First-principles data

Ni₃B (Pnma, No. 62) by r2SCAN => bulk modulus B 251 GPa
Zn₂BaS₃ (P-4m2, No. 115) by r2SCAN => bulk modulus B 66 GPa
W₂TiB₄ (Immm, No. 71) by PBEsol => bulk modulus B 326 GPa
NbLaO₄ (P2₁/c, No. 14) by r2SCAN => bulk modulus B 129 GPa [measured: NbLaO4 (C2/c): bulk modulus 111 GPa]
LaRu4B4 (P42/n) by r2SCAN => bulk modulus B 235 GPa
Ta₂InTbO₈ (P2, No. 3) by r2SCAN => bulk modulus B 151 GPa
LiGaH4 (I-42m) by r2SCAN+rVV10 => bulk modulus B 20 GPa
GaBaNaH₆ (F-43m, No. 216) by r2SCAN => bulk modulus B 33 GPa
SnAgNaO₃ (C2/m, No. 12) by r2SCAN => bulk modulus B 99 GPa
perovskite TiHgO₃ (R-3c, No. 167) by r2SCAN => bulk modulus B 205 GPa
Ga₃Ni₂Li (Immm, No. 71) by r2SCAN => bulk modulus B 125 GPa
GdMn2B6 (Immm) by r2SCAN => bulk modulus B 203 GPa
CuCaAs (P6₃/mmc, No. 194) by r2SCAN => bulk modulus B 71 GPa
CdPdF4 (I4/mcm) by r2SCAN => bulk modulus B 103 GPa
GaNaI₄ (Pmn2₁, No. 31) by r2SCAN+rVV10 => bulk modulus B 11 GPa
SnKCl₃ (R3c, No. 161) by r2SCAN => bulk modulus B 7 GPa